Computed values

crystal	space group	system	theory	volume per atom [Å3/atom]
SnPbLa2O6	R-3, #148	+2.4% strain applied along the [11-20] axis	PBE	16.7